{"formula": "orthorhombic NaHfF5", "sg": "No. 63", "case": "gap: HSE06, wavelength: 589, thickness: 500", "xc": "r2SCAN with independent particles and HSE06's gap, at 589 nm", "real part of the refractive index at 589 nm (provided the direct gap exceeds the photon energy)": 1.45, "double refraction at 589 nm (if that is longer than the direct-gap wavelength)": 0.014}
{"formula": "orthorhombic Ba2HfSbO6", "sg": "No. 65", "case": "gap: HSE06, wavelength: 589, thickness: 500", "xc": "r2SCAN with independent particles and HSE06's gap, at 589 nm", "real part of the refractive index at 589 nm (provided the direct gap exceeds the photon energy)": 2.32, "double refraction at 589 nm (if that is longer than the direct-gap wavelength)": 0.279}
{"formula": "KNbO2F2", "sg": "P21/m", "case": "gap: HSE06, wavelength: 589, thickness: 500", "xc": "r2SCAN+rVV10 with independent particles and HSE06's gap, at 589 nm", "real part of the refractive index at 589 nm (provided the direct gap exceeds the photon energy)": 1.73, "double refraction at 589 nm (if that is longer than the direct-gap wavelength)": 0.206}
{"formula": "orthorhombic KP2N3F2", "sg": "No. 30", "case": "gap: HSE06, wavelength: 589, thickness: 500", "xc": "r2SCAN with independent particles and HSE06's gap, at 589 nm", "real part of the refractive index at 589 nm (provided the direct gap exceeds the photon energy)": 1.71, "double refraction at 589 nm (if that is longer than the direct-gap wavelength)": 0.156}
{"formula": "orthorhombic MgNb2O6", "sg": "No. 60", "case": "gap: HSE06, wavelength: 589, thickness: 500", "xc": "r2SCAN+rVV10 with independent particles and HSE06's gap, at 589 nm", "real part of the refractive index at 589 nm (provided the direct gap exceeds the photon energy)": 2.21, "double refraction at 589 nm (if that is longer than the direct-gap wavelength)": 0.112}
{"formula": "monoclinic Y2TiSiO7", "sg": "No. 8", "case": "gap: HSE06, wavelength: 589, thickness: 500", "xc": "r2SCAN with independent particles and HSE06's gap, at 589 nm", "real part of the refractive index at 589 nm (provided the direct gap exceeds the photon energy)": 1.84, "double refraction at 589 nm (if that is longer than the direct-gap wavelength)": 0.031}
{"formula": "tetragonal K6BaS4", "sg": "No. 137", "case": "gap: HSE06, wavelength: 589, thickness: 500", "xc": "r2SCAN with independent particles and HSE06's gap, at 589 nm", "real part of the refractive index at 589 nm (provided the direct gap exceeds the photon energy)": 1.84, "double refraction at 589 nm (if that is longer than the direct-gap wavelength)": 0.023}
{"formula": "orthorhombic Rb2TiO3", "sg": "No. 63", "case": "gap: HSE06, wavelength: 589, thickness: 500", "xc": "r2SCAN with independent particles and HSE06's gap, at 589 nm", "real part of the refractive index at 589 nm (provided the direct gap exceeds the photon energy)": 1.83, "double refraction at 589 nm (if that is longer than the direct-gap wavelength)": 0.064}
{"formula": "monoclinic KHgScS3", "sg": "No. 11", "case": "gap: HSE06, wavelength: 589, thickness: 500", "xc": "r2SCAN+rVV10 with independent particles and HSE06's gap, at 589 nm", "real part of the refractive index at 589 nm (provided the direct gap exceeds the photon energy)": 2.47, "double refraction at 589 nm (if that is longer than the direct-gap wavelength)": 0.565}
{"formula": "monoclinic Ti2O3(C2O4)", "sg": "No. 12", "case": "gap: HSE06, wavelength: 589, thickness: 500", "xc": "r2SCAN+rVV10 with independent particles and HSE06's gap, at 589 nm", "real part of the refractive index at 589 nm (provided the direct gap exceeds the photon energy)": 2.07, "double refraction at 589 nm (if that is longer than the direct-gap wavelength)": 0.261}
{"formula": "Cs4ZrTe3Se", "sg": "Pnma", "case": "gap: HSE06, wavelength: 589, thickness: 500", "xc": "r2SCAN+rVV10 with independent particles and HSE06's gap, at 589 nm", "real part of the refractive index at 589 nm (provided the direct gap exceeds the photon energy)": 2.26, "double refraction at 589 nm (if that is longer than the direct-gap wavelength)": 0.065}
{"formula": "rhombohedral Li3Al2Nb3O12", "sg": "No. 146", "case": "gap: HSE06, wavelength: 589, thickness: 500", "xc": "r2SCAN with independent particles and HSE06's gap, at 589 nm", "real part of the refractive index at 589 nm (provided the direct gap exceeds the photon energy)": 2.16, "double refraction at 589 nm (if that is longer than the direct-gap wavelength)": 0.009}
{"formula": "CaSn(BO3)2", "sg": "R-3", "case": "gap: HSE06, wavelength: 589, thickness: 500", "xc": "r2SCAN with independent particles and HSE06's gap, at 589 nm", "real part of the refractive index at 589 nm (provided the direct gap exceeds the photon energy)": 1.74, "double refraction at 589 nm (if that is longer than the direct-gap wavelength)": 0.078}
{"formula": "triclinic PbBrCl3", "sg": "No. 2", "case": "gap: HSE06, wavelength: 589, thickness: 500", "xc": "r2SCAN+rVV10 with independent particles and HSE06's gap, at 589 nm", "real part of the refractive index at 589 nm (provided the direct gap exceeds the photon energy)": 2.25, "double refraction at 589 nm (if that is longer than the direct-gap wavelength)": 0.782}
{"formula": "monoclinic Pb(SCN)2", "sg": "No. 15", "case": "gap: own, wavelength: 589, thickness: 500", "xc": "r2SCAN with independent particles and r2SCAN's gap, at 589 nm", "real part of the refractive index at 589 nm (provided the direct gap exceeds the photon energy)": 2.56, "double refraction at 589 nm (if that is longer than the direct-gap wavelength)": 0.841}
{"formula": "SnO", "sg": "Cmcm", "case": "gap: HSE06, wavelength: 589, thickness: 500", "xc": "r2SCAN+rVV10 with independent particles and HSE06's gap, at 589 nm", "real part of the refractive index at 589 nm (provided the direct gap exceeds the photon energy)": 2.36, "double refraction at 589 nm (if that is longer than the direct-gap wavelength)": 0.217}
{"formula": "orthorhombic NaGe2N3", "sg": "No. 44", "case": "gap: HSE06, wavelength: 589, thickness: 500", "xc": "r2SCAN with independent particles and HSE06's gap, at 589 nm", "real part of the refractive index at 589 nm (provided the direct gap exceeds the photon energy)": 2.19, "double refraction at 589 nm (if that is longer than the direct-gap wavelength)": 0.053}